[r²SCAN] 4H-silicon carbide in P6_3mc, hexagonal, N–O defect pair (N_i–O_i), 4H polytype, charge -1, on the C site with 4 Si at 1.88 to 1.90 Å: Bader charge of Si (mean over 2 atoms 2.8 Å from the defect's centre) = 2.75 e, Bader charge of C (mean over 3 atoms 3.0 Å from the defect's centre) = -2.71 e, Bader charge of C (mean over 2 atoms 3.6 Å from the defect's centre) = -2.73 e
[r²SCAN] non-crystalline In-Zn oxide of metal composition In:Zn = 1:1, 90 O atoms, defect-free, quenched sample 2 (remark: not checked against measurements; a learned potential made the glass): mean initial-state O 1s binding-energy shift (of the 5 bonded to 2 In and 1 Zn, relative to the mean of all) = -0.09 eV, mean initial-state O 1s binding-energy shift (of the 26 bonded to 2 In and 2 Zn, relative to the mean of all) = 0.07 eV, mean initial-state O 1s binding-energy shift (of the 5 bonded to 3 In, relative to the mean of all) = -0.14 eV, mean initial-state O 1s binding-energy shift (of the 19 bonded to 3 In and 1 Zn, relative to the mean of all) = -0.04 eV, mean initial-state O 1s binding-energy shift (of the 9 bonded to 4 In, relative to the mean of all) = 0.12 eV, mean initial-state O 1s binding-energy shift (of the 5 bonded to 1 In and 2 Zn, relative to the mean of all) = -0.21 eV
[ωB97M-V//r2SCAN+rVV10] Cl-terminated (-111) surface of monoclinic HfO2 with 9.2 Cl atoms per nm², reaction Hf* + 4 Cl* + 2 PEt3(g) → Hf vacancy + HfCl4(PEt3)2(g) at a top Hf atom (originally bonded to 4 O and 3 Cl), 1.31 nm² cell (remark: not checked against measurements; includes the strain of a crowded layer; may include a rearrangement of the surface): overall reaction energy per atom removed = -0.41 eV
[LAK ΔSCF on r2SCAN geometries] metal-insulator-metal stack of amorphous HfO2 and amorphous SiO2 with TiN(001) electrodes (oxygen excess of 1.7 nm⁻²), Ti atom (bonded to 5 N at 2.02 to 2.16 Å and 1 F at 2.23 Å; bonded to the added F; in the electrode's outer plane against the amorphous SiO2) at F on O's site (2.1 Å into the amorphous SiO2 from the electrode's outer plane) in a stack (remark: atoms' shifts narrowly missed their lab check; one small model of the interface): core-level Ti 2p binding-energy shift (relative to the same atom without the defect) = -0.76 eV
[rev-vdW-DF2] bond scission in adsorbed CHNH2 yielding CHNH* + H* on the Si/Ti-terminated (131) plane of the C54 polymorph of TiSi2 (Miller indices for a < b < c) (remark: this method missed its lab check): activation barrier from the adsorbed reactant = 1.03 eV
[transition-state theory on ωB97M-V//r2SCAN+rVV10] amorphous SiO2 with a methylated surface, used as a model of SiOCH, having 2.8 Si-CH3 and 1.4 OH per square nanometer, triethylaluminium adsorbed, 1.45 nm² cell (remark: not checked against measurements; one patch of a glass that a learned potential made; the slab may have a lower form): Arrhenius activation energy of molecular desorption (250 °C) = 1.02 eV, log10 of the rate constant of molecular desorption in s⁻¹ (150 °C) = 7.0, log10 of the rate constant of molecular desorption in s⁻¹ (250 °C) = 9.4, log10 of the rate constant of molecular desorption in s⁻¹ (350 °C) = 10.9, log10 of the rate constant of molecular desorption in s⁻¹ (450 °C) = 12.0
[CCSD(T)//ωB97X-D3(BJ)] gas-phase dissociative electron attachment e⁻ + AsMe2(NCO) → AsMe2 + NCO⁻ (remark: not checked against measurements): thermochemical threshold energy at 0 K = -0.04 eV
[optB88-vdW//r2SCAN+rVV10] clean Ru(0001) surface, reaction HfCp(NMe2)3 → Hf(C5H5)(NMe2)2* + NMe2* (HfCp(NMe2)3 = (cyclopentadienyl)tris(dimethylamido)hafnium) at a full inhibitor layer of bis(dimethylamino)dimethylsilane (bound by SiMe2(NMe2)2 → SiC6H17N2* + ½ H2; 1.9 per nm²), 1.57 nm² cell (remark: not checked against measurements; an unconfirmed saddle; the inhibitors move aside, over an unknown barrier): transition-state energy (relative to the separated reactants) = 2.11 eV, activation barrier (from the adsorbed state) = 3.07 eV, shift of the transition-state energy by the inhibitor (inhibited less uninhibited surface, each at its best site) = 3.82 eV
[HSE06 ΔSCF on r2SCAN+rVV10 geometries] amorphous InGaZnO4 with 6.9 OH per nm², F atom (in F6Mo; bonded to Mo; one of 3 alike) of reacted MoF6 (turned into F6MoO (with O from the slab, on In and Zn)), coverage 0.86 per nm² (remark: its lab check passed, but had no case like this; one small patch, and a learned potential made the glass; the surface is metastable, as it has a lower form; other products may be lower; less sure, as electrons probably drifted into a level that the hole pulls down): core-level F 1s binding energy (from the vacuum level of the adsorbate-free surface, calibrated to one measured line) = 689.99 eV
[scalar-relativistic r2SCAN] isolated neutral N–Ag diatomic system, lowest electronic state found: energy of the next electron configuration found above the lowest (0.15 Å apart) = 0.63 eV, energy of the next electron configuration found above the lowest (0.25 Å apart) = 0.58 eV, energy of the next electron configuration found above the lowest (0.3 Å apart) = 0.08 eV, energy of the next electron configuration found above the lowest (0.35 Å apart) = 0.55 eV, energy of the next electron configuration found above the lowest (0.4 Å apart) = 0.76 eV, energy of the next electron configuration found above the lowest (0.45 Å apart) = 0.48 eV
[r2SCAN-D4//ωB97X-D3(BJ)] gas-phase addition Ta((CH3)3CN)(N(CH3)2)3 + H2 → TaH((CH3)3CNH)(N(CH3)2)3 (remark: not checked against measurements): activation enthalpy at 298 K (from separated reactants, singlet path) = 99.3 kJ/mol
[r²SCAN] an N vacancy near the interface of SiO2 on Si3N4, 3.1 Å into the amorphous Si3N4 from interface 1, at a site bonded to 3 Si (remark: one site in one model; a nearby site is lower; a lower state of another sort isn't counted; the same calculation in HSE06 missed its lab check): effective correlation energy U (charge -1) = 1.31 eV
[r²SCAN] non-crystalline Ga-Zn oxide of metal composition Ga:Zn = 1:5, Zn atom (neighbours O at 1.93, 1.97 and 2.03 Å; nearest metal Zn at 2.80 Å; 1.5 Å from the defect) with the most spin in its sphere at an O vacancy (charge +1; the missing O was bonded to 4 Zn; nearest metals Zn at 1.5 Å, Zn at 2.0 Å, Zn at 2.0 Å, Zn at 2.9 Å and Zn at 3.5 Å) (remark: a learned potential made the glass; this form is never the stable one in HSE06): net s spin on the atom (in its PAW sphere) = 0.031 electrons, net p spin on the atom (in its PAW sphere) = 0.044 electrons, net d spin on the atom (in its PAW sphere) = 0.015 electrons
[BEEF-vdW on rev-vdW-DF2 geometries] clean (101) facet of anatase-phase TiO2, ordered monolayer of the phosphonic acid C2H7O3P (R-PO(OH)2 → RPO3H* + H*, R = ethyl, H* on a surface anion), 2.58 molecules per nm², 1 per cell (remark: not checked against measurements): reaction energy per molecule (from the uncoated surface and the gas, negative if favourable) = -1.73 eV
[DD-PBE0 on HSE06 geometries] beta-silicon nitride in P6_3/m, hexagonal, C–Ge defect pair (C_N–Ge_Si), charge 0, spin 1/2, on the N site with 3 Si at a mean 1.73 Å, about Cs symmetry, nucleus: N with 2 Si at 1.72 Å and 1 Ge at 1.82 Å, 3.02 Å from the atom with the most spin, mean of 2 alike: isotropic ¹⁴N hyperfine coupling a = 1.46 MHz, axial ¹⁴N hyperfine coupling b (A∥ = a + 2b) = 0.69 MHz, quadrupole coupling eQVzz/h of ¹⁴N = -2.74 MHz, net spin on the atom (in its Voronoi cell) = 0.010 electrons
[RPBE-D3//r2SCAN+rVV10] NH3 adsorbed on hydroxylated monoclinic ZrO2(-111), with 4.5 bridging OH per nm², coverage 0.75 per nm², intact (remark: not checked against measurements; a bond of the surface opens): adsorption energy (negative if bound) = -1.20 eV
[r²SCAN] rhodium (Rh) in Fm-3m, cubic, substitutional Ir (remark: not checked against measurements): solution energy (against bulk Ir) = -0.09 eV
[RPBE//rev-vdW-DF2] reaction NH* + O* → OH* + N* on Si-terminated CoSi2(111) precovered with 5.4 SiCl per nm², 1.12 nm² cell (remark: not checked against measurements; the products may have a lower form, or attract): reaction energy (each species adsorbed separately) = 0.54 eV
[LAK on r2SCAN geometries] non-crystalline In-Ga oxide of metal composition In:Ga = 3:1, O atom (bonded to 2 In and 1 Ga; 2.89 Å from the defect) at an O vacancy holding two H (charge +2; as one H on metal and a hydroxyl; the missing O was bonded to 1 In and 2 Ga; nearest metals In at 1.8 Å, Ga at 1.8 Å, Ga at 2.7 Å, Ga at 2.9 Å and Ga at 3.5 Å) (remark: such values missed their lab check; a learned potential made the glass): quadrupole coupling C_Q of ¹⁷O = -4.84 MHz
[r²SCAN] molybdenum (Mo) in Im-3m, cubic, Mo vacancy at the coherent (112) twin boundary (remark: not checked against measurements; the reference site may not be converged): segregation energy (on the site nearest the fault plane, negative if bound) = 0.144 eV, segregation energy (on the lowest site near the fault, negative if bound) = -0.416 eV
[PBE0-D3(BJ) on r2SCAN+rVV10 geometries] organosilicate glass (SiCOH) with CH2 as a quarter of its bridges (modelled as Si32C16O48H32), one CO molecule, at one cell's bottleneck, in a ring of 12 Si, 3 C and 9 O atoms, centred 1.73 Å from the nearest atom of the undisturbed glass, closest contact C to H 2.29 Å (remark: not checked against measurements; the glass is a bond-switching model): barrier to permeation (highest point of the easiest path through the glass, relative to the free gas) = 0.16 eV, barrier to diffusion (highest point of the easiest path through the glass, relative to the lowest site) = 0.46 eV
[r2SCAN+rVV10] ZnMe2 adsorbed on bare Si(100), with buckled dimers (p(2×2)), coverage 0.85 per nm², reacted: split into ZnCH3 (on Si) and CH3 (on Si), 1 Zn-C bond opened (remark: this method missed its lab check): reactive adsorption energy from the gas (negative if exothermic) = -2.85 eV
[PBE0-D3(BJ)/SMD//B3LYP-D4] aqueous cleavage of the Si-O bond of Si(OH)3-OH by HF with H3PO4, 3 further explicit waters, etchant at 1 mol/L, its parts already together, associative path (remark: this method missed its lab check; the change with temperature is unreliable): log10 of the Eyring rate per bond in s⁻¹ (80 °C, 1 mol/L of preassociated etchant) = 2.5, log10 of the Eyring rate per bond in s⁻¹ (160 °C, 1 mol/L of preassociated etchant) = 2.5
[PBEsol (partly with r2SCAN force constants) + T-matrix and Boltzmann transport] alpha-Al2O3 in R-3c, interstitial Cu, charge +1, no free-carrier scattering, 1e20 defects/cm³, 300 K, relaxation-time approximation (remark: the same calculation in r2SCAN missed its lab check on dopants that give free carriers; the defect's scattering is probably a little low; rough, as an atom is too loosely held to be harmonic): phonon frequency (below which 50% of the heat is carried) = 4.2 THz, phonon mean free path (below which 50% of the heat is carried) = 50 nm
[optB88-vdW//rev-vdW-DF2] the reaction Al(C2H5)2* + ScI3* → Al(C2H5)2I* + ScI2* on Al/Sc-terminated Al3Sc(111) (remark: the same calculation in rev-vdW-DF2 missed its lab check; a lower path, on which other bonds change too, may exist): activation barrier from the separately adsorbed reactants = 1.22 eV
[r2SCAN+rVV10//rev-vdW-DF2] SiCl2F2* → SiCl2F* + F* step on the Si-terminated PtSi(011) slab (axes b < a < c) (remark: the same calculation in rev-vdW-DF2 missed its lab check): activation barrier from the adsorbed reactant = 0.82 eV, energy of the transition state relative to the gas-phase reactant = 0.45 eV
[transition-state theory on rev-vdW-DF2//r2SCAN+rVV10 (no better than guessing on published processes)] bare Cu(111) versus methylated amorphous SiO2 (a model of SiOCH), with 2.8 Si-CH3 and 1.4 OH per nm², initial uptake of bis(cyclopentadienyl)cobalt after the inhibitor bis(dimethylamino)dimethylsilane (100 Pa; a full layer wherever it stays), precursor at 10 Pa (remark: this method missed its lab check on sticking probabilities; first steps on ideal surfaces, not a film's selectivity; one patch of a glass that a learned potential made; the slab may have a lower form; this approach missed its lab check on selectivity; uptake on Cu(111) may be too high; uptake on SiOCH is rough): log10 of the uptake rate on Cu(111) over that on SiOCH (150 °C) = 14.7, log10 of the uptake rate on Cu(111) over that on SiOCH (250 °C) = 11.6, log10 of the uptake rate on Cu(111) over that on SiOCH (350 °C) = 9.6
[r2SCAN+rVV10] tetragonal (P42/nmc) ZrO2 with Gd on 3.12% of the cation sites and Ta on 3.12% of the cation sites, stress-free, one quasi-random Zr30GdTaO64 cell (remark: not checked against measurements): shortest edge of the pseudocubic cell = 5.087 Å, middle edge of the pseudocubic cell = 5.092 Å, longest edge of the pseudocubic cell = 5.210 Å
[RPBE//rev-vdW-DF2] cobalt monosilicide (CoSi) in P2_13, cubic, (301) facet, outer planes as cut: Co/Si/Si/Si2 at depths of 0.0/0.3/0.4/0.6 Å (remark: not checked against measurements): work function = 4.48 eV [observed: CoSi (P213): work function 4.87 eV (polycrystal)]
[CCSD(T)//PBE0-D3(BJ)] gas-phase reaction Al(acac)(CH3)2 → Al(CH3C(O)CHC(CH2)O)(CH3) + CH4, acac: acetylacetonate (remark: the same calculation in ωB97M-V missed its lab check on main-group barriers): activation enthalpy at 298 K (one step) = 222.4 kJ/mol
[PBEsol ΔSCF on r2SCAN geometries] hafnium silicate (HfSiO4) in I4_1/amd, tetragonal, Si-on-Hf antisite, charge 0, atom: O with 1 Si at 1.59 Å and 1 Hf at 1.99 Å, 3.0 Å from the defect (remark: such values missed their lab check): core-level O 1s binding-energy shift (relative to the perfect crystal) = -0.89 eV
[LDA] TiO2:Al (rutile, 2 Al_Ti + 1 V_O in 8 f.u.), lowest arrangement found, (101) film clamped to the lattice of RuO2, space group P1, the ideal rutile cell's axes (remark: not checked against measurements): lattice constant a = 4.536 Å, lattice constant b = 4.431 Å, lattice constant c = 2.934 Å, volume per formula unit = 29.48 Å³, largest deviation of a cell angle from 90° = 1.6 degrees